Formula	Symmetry	System	Theory	Remark	Result
beta-Ga<sub>2</sub>O<sub>3</sub>	-	pair made of aluminum on the gallium site and lithium on the gallium site, charge 0, spin 1, on the Ga site with 4 O at a mean 1.84 Å and the Ga site with 6 O at a mean 2.00 Å, about C1 symmetry, nucleus: O with 1 Ga at 1.90 Å, 1 Al at 1.94 Å and 1 Li at 1.98 Å, 3.06 Å from the atom with the most spin	DD-PBE0 on HSE06 geometries	-	¹⁷O Fermi contact term -29.7 MHz; anisotropic ¹⁷O hyperfine coupling constant b (A∥ = a + 2b) -63.3 MHz; nuclear quadrupole coupling constant of ¹⁷O -12.8 MHz; spin density integrated over the atom's Voronoi cell 0.826 electrons
SiMe3(NMe2) adsorbed on bare rutile GeO2(110)	-	coverage 0.93 per nm², reacted: split into SiC3H9 (on O) and C2H6N (on Ge), 1 Si-N bond opened	HSE06-D3//r²SCAN+rVV10	not checked against measurements; depends on the slab's thickness; other products may be lower	reactive adsorption energy from the gas (negative if exothermic) -2.27 eV
hydrogen-terminated silicon (100)-(2×1) with one hydrogen atom at each end of every dimer	-	band of the C-C stretch of CH bonded to two C (mixed with the bend of CH bonded to two C; the highest in wavenumber of 3 such; one mode per cell) at the reacting site after the step Si-H* + CoCp2 → Si-C5H5* + CoH(C5H5), supercell cross-section 1.2 nm²	r²SCAN+rVV10	the product may have lower forms	ν̃_harm 1577 cm-1; harmonic wavenumber with deuterium substituted for hydrogen 1518 cm-1
InGaZnO4	P2/m	Sn on Ga's site next to a vacancy of Ga, with its cations ordered, net spin 1 μB at charge -1 and 0 μB at charge -2	r²SCAN + one-dimensional multiphonon theory with HSE06 coupling	one charge is never the lowest (negative U); from an extrapolated curve; near or past the s-wave limit, so it only shows fast capture; such values missed their lab check badly, and real capture can be far faster	hole-capture cross section of the -2 charge state at 300 K, direct multiphonon process 2.9e-14 cm²